tetragonal ordered AgGa0.5Al0.5Se2 (space group I-4), neutral silver antisite on the aluminum site (Ag_Al), 32-atom supercell, referenced to the pure elements by r2SCAN -> formation energy 3.48 eV
tetragonal Ir2PtCuAl8 (space group P422), neutral iridium vacancy (V_Ir) (next to 8 Al and 2 Cu), 24-atom supercell, referenced to the pure elements by SCAN (remark: doubtful: it includes the strain energy of another functional's geometry) -> formation energy 3.32 eV
hexagonal BaCuSn (space group P63/mmc), neutral barium vacancy (V_Ba), 24-atom supercell, referenced to the pure elements by HSE06 (remark: doubtful: it includes the strain energy of another functional's geometry) -> formation energy 3.81 eV
rhombohedral ordered GaSe0.5S0.5 (space group R-3m), neutral gallium antisite on the sulfur site (Ga_S), 32-atom supercell, referenced to the pure elements by LDA (remark: doubtful: it includes the strain energy of another functional's geometry) -> formation energy 3.25 eV
trigonal MgMnTeO6 (space group P312), neutral tellurium self-interstitial (Te_i), 27-atom supercell, referenced to the pure elements by HSE06 (remark: not the ground state; doubtful: it includes the strain energy of another functional's geometry) -> formation energy 6.60 eV
Au12CuIn3 (space group P4/mmm), neutral Au vacancy (site 2 of 5), 32-atom cell, from the pure elements by HSE06 (remark: doubtful: it includes the strain energy of another functional's geometry) -> formation energy 0.32 eV
Sc8C3Se3O (space group R-3m), neutral Sc interstitial, 30-atom cell, from the pure elements by SevenNet-l3i5 (machine-learned potential) -> formation energy 2.19 eV
tetragonal Cs2Lu2Bi2S (space group I4/mmm), neutral lutetium vacancy (V_Lu), 35-atom supercell, referenced to the pure elements by r2SCAN -> formation energy 3.02 eV